Computed values

When F on the O site (FO) in zircon-type ZrSiO4 (charge 0, spin 1/2, about Cs symmetry, nucleus: Si with 4 O at 1.62 to 1.63 Å, 3.54 Å from the atom with the most spin) is calculated with HSE06 (remark: this charge is never the stable one; the isotropic part lacks core polarization), the weakest principal silicon-29 hyperfine coupling is -9.94 MHz, the intermediate-magnitude principal value of the ²⁹Si hyperfine tensor is -10.0 MHz and the largest-magnitude principal value of the ²⁹Si hyperfine tensor is -12.1 MHz.
We ran HSE06 on the Ru interstitial (Ru_i) in 4H-SiC (4H polytype, charge -1, spin 1/2, about C1 symmetry, nucleus: Si with 4 C at 1.86 to 2.01 Å and 1 Ru at 2.28 Å, 2.28 Å from the atom with the most spin) (remark: the isotropic part lacks core polarization) and found that its weakest principal silicon-29 hyperfine coupling is 13.7 MHz, its intermediate-magnitude principal value of the ²⁹Si hyperfine tensor is 15.4 MHz and its largest-magnitude principal value of the ²⁹Si hyperfine tensor is 16.3 MHz.
We ran HSE06 on Hg on the Si site (HgSi) in quartz (SiO2) (P3_221) (charge +1, spin 3/2, about C1 symmetry, nucleus: Si with 4 O at 1.59 to 1.69 Å, 3.96 Å from the atom with the most spin) (remark: a lower, rearranged state exists; the ground state is unsure; the isotropic part lacks core polarization) and found that its weakest principal silicon-29 hyperfine coupling is 8.96 MHz, its intermediate-magnitude principal value of the ²⁹Si hyperfine tensor is 9.58 MHz and its largest-magnitude principal value of the ²⁹Si hyperfine tensor is 10.1 MHz.
When a B–N defect pair (BSi–NO) in orthorhombic Si2N2O (Cmc2_1) (charge 0, spin 1, about C1 symmetry, nucleus: Si with 4 N at 1.70 to 1.80 Å, 1.8 Å from the atom with the most spin) is calculated with HSE06 (remark: the isotropic part lacks core polarization), the weakest principal silicon-29 hyperfine coupling is 20.7 MHz, the intermediate-magnitude principal value of the ²⁹Si hyperfine tensor is 21.9 MHz and the largest-magnitude principal value of the ²⁹Si hyperfine tensor is 22.3 MHz.
We ran HSE06 on Au on Si's site next to interstitial Li in diamond cubic Si (Fd-3m) (charge +1, spin 3/2, about C3v symmetry, nucleus: Si with 4 Si at 2.35 to 2.36 Å, 5.86 Å from the atom with the most spin, mean of 3 alike) (remark: the ground state is unsure; the isotropic part lacks core polarization) and found that its weakest principal silicon-29 hyperfine coupling is -3.59 MHz, its intermediate-magnitude principal value of the ²⁹Si hyperfine tensor is -3.74 MHz and its largest-magnitude principal value of the ²⁹Si hyperfine tensor is -9.18 MHz.
When a Si–Ta defect pair (SiZr–TaZr) in monoclinic ZrO2 (charge 0, spin 1/2, about C1 symmetry, nucleus: Si with 3 O at 1.66 to 1.69 Å, part of the defect and with the most spin) is calculated with HSE06 (remark: this charge is never the stable one; the isotropic part lacks core polarization), the weakest principal silicon-29 hyperfine coupling is -1563 MHz, the intermediate-magnitude principal value of the ²⁹Si hyperfine tensor is -1564 MHz and the largest-magnitude principal value of the ²⁹Si hyperfine tensor is -1744 MHz.
When Co on the Hf site (CoHf) in hafnon (HfSiO4) (charge -3, spin 1, about C2v symmetry, nucleus: Si with 4 O at 1.60 to 1.64 Å, 3.48 Å from the atom with the most spin, mean of 2 alike) is calculated with HSE06 (remark: the isotropic part lacks core polarization), the weakest principal silicon-29 hyperfine coupling is -1.05 MHz, the intermediate-magnitude principal value of the ²⁹Si hyperfine tensor is -1.42 MHz and the largest-magnitude principal value of the ²⁹Si hyperfine tensor is -2.41 MHz.
When Mn on the Si site (MnSi) in zinc-blende SiGe (an ordered alloy, charge 0, spin 3/2, about C3v symmetry, nucleus: Si with 4 Ge at 2.38 to 2.40 Å, 3.92 Å from the atom with the most spin, mean of 3 alike) is calculated with HSE06 (remark: may be spin-contaminated; sensitive to the k-mesh; the isotropic part lacks core polarization), the weakest principal silicon-29 hyperfine coupling is -3.66 MHz, the intermediate-magnitude principal value of the ²⁹Si hyperfine tensor is -4.18 MHz and the largest-magnitude principal value of the ²⁹Si hyperfine tensor is -4.84 MHz.
We ran HSE06 on Re on Si's site in beta-Si3N4 (P63/m) (charge +1, spin 1, about Cs symmetry, nucleus: Si with 4 N at 1.71 to 1.76 Å, 2.93 Å from the atom with the most spin) (remark: the isotropic part lacks core polarization) and found that its weakest principal silicon-29 hyperfine coupling is -19.5 MHz, its intermediate-magnitude principal value of the ²⁹Si hyperfine tensor is -20.0 MHz and its largest-magnitude principal value of the ²⁹Si hyperfine tensor is -23.8 MHz.
We ran HSE06 on a Si-vacancy complex (SiC–VC) in cubic C (Fd-3m) (charge -1, spin 1/2, about C2h symmetry, nucleus: Si with 6 C at 1.95 to 1.98 Å, part of the defect, 1.98 Å from the atom with the most spin) (remark: the isotropic part lacks core polarization) and found that its weakest principal silicon-29 hyperfine coupling is 80.9 MHz, its intermediate-magnitude principal value of the ²⁹Si hyperfine tensor is 87.4 MHz and its largest-magnitude principal value of the ²⁹Si hyperfine tensor is 92.2 MHz.